DFT results

bixbyite diindium trioxide, Bi_{In} defect, charge +1, spin 1/2, on the In site with 6 O at a mean 2.19 Å, about C2 symmetry, nucleus: O with 3 In at 2.17 to 2.26 Å and 1 Bi at 2.23 Å, 2.23 Å from the atom with the most spin, mean of 2 alike by r2SCAN on HSE06 geometries -> ∫(ρ↑ − ρ↓) dV over the atom's Voronoi cell 0.099 electrons
the reaction CH3CH2I* → CH3CHI* + H* on Ir(111) precovered with 2.9 CH2CHCH2 per nm², 1.03 nm² cell by rev-vdW-DF2 (remark: this method missed its lab check on clean surfaces' barriers; the layer rearranges into a higher form than its reference, and a lower one may exist) -> forward barrier Ea,fwd, referenced to the adsorbed reactant 0.99 eV, activation energy of the reverse reaction from the separately adsorbed products 1.11 eV, transition-state energy relative to that on the clean surface, both referenced to the gas phase 0.53 eV
α-quartz SiO2(10-10) with 7.6 vicinal silanols per nm², band of the O-H stretch of hydrogen-bonded OH bonded to Hf and Si (the higher in wavenumber of 2 such; one mode per cell) at the reacting site after the step O-H* + HfCl4 → O-HfCl3* + HCl, cell area 1.3 nm² by rev-vdW-DF2 (remark: not checked against measurements; the product may have lower forms) -> integrated IR absorption intensity per cell, polarised along the surface normal 100 km/mol
rutile TiO2 with 1 La for Ti and 1 Cl for O in 16 formula units, lowest arrangement found, stress-free, space group P1 by LDA (remark: not checked against measurements; the rutile cell can't hold a distortion that may lower it) -> theoretical electronic band gap 2.07 eV
corundum (aluminum(III) oxide), F_{O}–Zr_{Al} pair, charge-state-specific ground-state geometry by HSE06 (remark: not checked against measurements) -> ΔV_rel (q = -1, EF = EV) 16.1 Å^3, relaxation volume (charge state -1, electron reservoir at the CBM) 7.9 Å^3
the reaction WF6(g) + B2H6(g) → W(s) + 2 BF3(g) + 3 H2(g) by rev-vdW-DF2 (remark: this method missed its lab check, putting depositions too far uphill) -> electronic energy of reaction -3.50 eV, thermodynamic driving force as ΔG of reaction at 200 °C, each gas at 1 bar -5.57 eV, thermodynamic driving force as ΔG of reaction at 300 °C, each gas at 1 bar -5.94 eV, thermodynamic driving force as ΔG of reaction at 400 °C, each gas at 1 bar -6.31 eV
InF3 (01-12), reaction In* + 3 F* + 2 THF(g) → In vacancy + InF3(THF)2(g) at a top In atom (originally bonded to 6 F), 1.17 nm² surface cell by r2SCAN+rVV10 (remark: not checked against measurements) -> energy change of the overall reaction per etched atom 2.62 eV
reaction [Hg(C2H3N3)(H2O)5]²⁺ + C2H3N3 ⇌ [Hg(C2H3N3)2(H2O)3]²⁺ + 2 H2O in aqueous solution, ligand, in any protonation state: 1,2,4-triazole by r2SCAN-D4/SMD//B3LYP-D4 with no outer waters (remark: the same calculation in ωB97M-V/SMD missed its lab check; the method's mean absolute error on like measurements is 10.1 log units; a structure keeps a stray imaginary mode) -> lg K for complex formation at 25 °C 5.7
non-polar orthorhombic (Pbcn) HfO2 with La on 6.25% of the cation sites and Nb on 6.25% of the cation sites, clamped to the polar phase's (001) plane at 0% biaxial strain, in its own lowest orientation, one quasi-random Hf28La2Nb2O64 cell by r2SCAN+rVV10 (remark: not checked against measurements) -> shortest pseudocubic lattice parameter 5.058 Å, intermediate pseudocubic lattice parameter 5.257 Å, long-axis lattice parameter of the pseudocubic cell 5.599 Å
a-SiO2 (1 OH : 6 Si) with a single Ga interstitial, +3 charge state, Fermi level at the middle of the gap, averaged over supercells using the most stable site in each by PBEsol on r2SCAN geometries (remark: not checked against measurements; the glass is a bond-switching model) -> solution energy with bulk gallium as the reference state 5.62 eV, E_sol (ref. free Ga atom) 2.55 eV
amorphous Ga-Zn-O with Ga:Zn = 1:1, Zn atom (bonded to 4 O; 3.06 Å from the defect) at interstitial H (charge -1; as a hydroxyl; nearest metals Zn at 2.4 Å, Ga at 2.5 Å, Ga at 2.6 Å, Zn at 2.6 Å and Ga at 2.9 Å) by r2SCAN (remark: such values missed their lab check; a learned potential made the glass; metals trap two of the electrons) -> ⁶⁷Zn quadrupole coupling C_Q (eQV_zz/h) 16.6 MHz, asymmetry parameter of the nuclear quadrupole interaction 0.76
beta-Ga2O3 (C2/m), Mg on Ga's site next to a vacancy of Ga, on the Ga site with 4 O neighbours at a mean 1.84 Å and the Ga site with 4 O neighbours at a mean 1.84 Å, net spin 1 μB at charge +1 and 2 μB at charge 0, in a metastable form at charge 0 by HISS (remark: the same atoms are lower as another defect; one charge is never the lowest (negative U); the pair isn't bound at some charges; the carrier changes its orbital on the way; one vibration describes it poorly; from an extrapolated curve; such barriers missed their lab check, and real ones can be far lower) -> classical barrier for electron capture at charge state +1 (configuration-coordinate diagram) 0.18 eV, non-radiative electron-capture barrier by Marcus theory, starting from charge state +1 0.02 eV